DFT results

DFT (r2SCAN) predicts that a stack of monoclinic ZrO2(010) between TiN(001) electrodes (interface number 2) (remark: one small model of the interface) has a density per area of N–Zr bonds joining the electrode to the oxide of 5.5 per nm², a mean length of N-Zr bonds joining the electrode to the oxide of 2.39 Å, a density per area of Ti–O bonds joining the electrode to the oxide of 10.1 per nm² and a mean length of Ti-O bonds joining the electrode to the oxide of 2.11 Å.